Computed values

optPBE-vdW predicts that MgCdSTe in P3m1 (+0.5% uniaxial strain along [0001]) (remark: without LO-TO splitting) has a highest zone-center phonon frequency of 334 cm⁻¹.

r²SCAN predicts that CsZnBiBr$_6$ in P312 (remark: without LO-TO splitting) has a highest zone-center phonon frequency of 171 cm⁻¹.

PET-OMAD-S (machine-learned potential) predicts that GaAl2B2N5 in Imm2 (remark: without LO-TO splitting) has a highest zone-center phonon frequency of 982 cm⁻¹.

HSE gives Hf$_2$MoAg in P4/mmm (remark: without LO-TO splitting) a highest zone-center phonon frequency of 209 cm⁻¹.